First-principles data

At the SevenNet-l3i5 (machine-learned potential) level, La₃Cu₄Al₄ [#217] (remark: without LO-TO splitting) shows a highest-frequency Γ mode without LO–TO splitting of 374 cm-1.
At the HSE06+D3(BJ) level, NbWMoS₆ [#156] (remark: without LO-TO splitting) shows a highest-frequency Γ mode without LO–TO splitting of 489 cm-1.
According to MACE-MPA-0 (machine-learned potential), CoGa₂ [#70] (remark: without LO-TO splitting) has a highest-frequency Γ mode without LO–TO splitting of 275 cm-1.
At the MACE-MPA-0 (machine-learned potential) level, Hf₂ScN [#194] (remark: without LO-TO splitting) shows a highest-frequency Γ mode without LO–TO splitting of 431 cm-1.
At the EAM (force field) level, Ti₃Mo [#63] (remark: without LO-TO splitting) shows a highest-frequency Γ mode without LO–TO splitting of 307 cm-1.
At the MACE-MPA-0 (machine-learned potential) level, CaCo₂Sn₇ [#139] (remark: without LO-TO splitting) shows a highest-frequency Γ mode without LO–TO splitting of 186 cm-1.
At the DFT-PBEsol level, Sc₄RuCu₂Zn [#166] (remark: without LO-TO splitting) shows a highest-frequency Γ mode without LO–TO splitting of 252 cm-1.
According to PET-OMat-S (machine-learned potential), LaInCu₂Te₄ [#10] (remark: without LO-TO splitting) has a highest-frequency Γ mode without LO–TO splitting of 164 cm-1.
At the DFT (LDA) level, ScMnGe [#129] (remark: without LO-TO splitting) shows a highest-frequency Γ mode without LO–TO splitting of 296 cm-1.
According to PET-OMAD-S (machine-learned potential), HgBiAsSe [R3m] (remark: without LO-TO splitting) has a highest-frequency Γ mode without LO–TO splitting of 202 cm-1.
According to SevenNet-0 (machine-learned potential), AlCo₅Ni₄ [#156] (remark: without LO-TO splitting) has a highest-frequency Γ mode without LO–TO splitting of 404 cm-1.
According to DFT-r2SCAN, NiSi2 [Fm-3m] (remark: without LO-TO splitting) has a highest-frequency Γ mode without LO–TO splitting of 333 cm-1.
According to PBEsol+U, RbNiO₆I [#149] (remark: without LO-TO splitting) has a highest-frequency Γ mode without LO–TO splitting of 688 cm-1.
According to PET-OMat-S (machine-learned potential), TiCo2PtAl2 [Amm2] (remark: without LO-TO splitting) has a highest-frequency Γ mode without LO–TO splitting of 340 cm-1.
At the DFT-r2SCAN level, Na2CdSnCl6 [R3] (remark: without LO-TO splitting) shows a highest-frequency Γ mode without LO–TO splitting of 247 cm-1.
At the SevenNet-l3i5 (machine-learned potential) level, La₂HfSn₂ [#71] (remark: without LO-TO splitting) shows a highest-frequency Γ mode without LO–TO splitting of 141 cm-1.
At the DFT-PBEsol level, Mo₆Ru₇ [#166] (remark: without LO-TO splitting) shows a highest-frequency Γ mode without LO–TO splitting of 322 cm-1.
At the DFT-PBEsol level, MgLaCo₂Sb₂ [#164] (remark: without LO-TO splitting) shows a highest-frequency Γ mode without LO–TO splitting of 316 cm-1.
According to DFT-PBEsol, PbHg4SeTe4 [Imm2] (remark: without LO-TO splitting) has a highest-frequency Γ mode without LO–TO splitting of 148 cm-1.
At the BEEF-vdW level, BiPOS₂ [#129] (remark: without LO-TO splitting) shows a highest-frequency Γ mode without LO–TO splitting of 525 cm-1.
According to DFT (LDA), ScZnAlSn [Pmmm] (remark: without LO-TO splitting) has a highest-frequency Γ mode without LO–TO splitting of 310 cm-1.
According to MACE-MPA-0 (machine-learned potential), BaFeRhO₆ [#149] (remark: without LO-TO splitting) has a highest-frequency Γ mode without LO–TO splitting of 575 cm-1.
At the EAM (force field) level, MgTaPd₆ [#123] (remark: without LO-TO splitting) shows a highest-frequency Γ mode without LO–TO splitting of 328 cm-1.
At the MACE-MPA-0+D3(BJ) (machine-learned potential) level, C₁₄H₈ClNO₂ [#19] (under 1.5 GPa) (remark: doubtful: it relaxed to a cell whose proportions differ from the given one's by over 8%; without LO-TO splitting) shows a highest-frequency Γ mode without LO–TO splitting of 3173 cm-1.
At the PET-OMat-S (machine-learned potential) level, LiCo₂IO₆ [#146] (remark: without LO-TO splitting) shows a highest-frequency Γ mode without LO–TO splitting of 583 cm-1.
At the SevenNet-l3i5 (machine-learned potential) level, Sc₆SnGeSe₄ [#12] (remark: without LO-TO splitting) shows a highest-frequency Γ mode without LO–TO splitting of 217 cm-1.
At the DFT-r2SCAN level, PbSn₂Se₃ [#164] (remark: without LO-TO splitting) shows a highest-frequency Γ mode without LO–TO splitting of 158 cm-1.
According to PET-MAD-S 1.6+D3(BJ) (machine-learned potential), BaSrTl₂I₆ [#146] (remark: without LO-TO splitting) has a highest-frequency Γ mode without LO–TO splitting of 122 cm-1.
At the PET-MAD-S 1.6 (machine-learned potential) level, CaIn2Pb [P4/mmm] (remark: without LO-TO splitting) shows a highest-frequency Γ mode without LO–TO splitting of 174 cm-1.
At the r²SCAN+D3(BJ) level, C₂N₂O₆S₂ [#15] (under 6 GPa) (remark: without LO-TO splitting) shows a highest-frequency Γ mode without LO–TO splitting of 1744 cm-1.
According to SevenNet-0 (machine-learned potential), a free-standing 2D crystal of vanadium disulfide (lattice parameters set to TaS₂ values) (remark: without LO-TO splitting) has a highest-frequency Γ mode without LO–TO splitting of 305 cm-1.
According to DFT-PBEsol, Al₄NP₂As [#25] (remark: without LO-TO splitting) has a highest-frequency Γ mode without LO–TO splitting of 514 cm-1.